Computed values

[r²SCAN+rVV10] polar orthorhombic (Pca21) ZrO2 with Er on 6.25% of the cation sites and compensating vacancies on 1.56% of the O sites, (001) film at -2% biaxial strain, one quasi-random Zr30Er2O63 cell: mean displacement of the anions along the polar axis from the cubic fluorite positions = 0.283 Å
[r²SCAN+rVV10] polar orthorhombic (Pca21) Hf0.5Zr0.5O2 with Ba on 3.12% of the cation sites and compensating vacancies on 1.56% of the O sites, (001) film, +1% epitaxial strain, one Zr16Hf15BaO63 SQS supercell: mean displacement of the anions along the polar axis from the cubic fluorite positions = 0.278 Å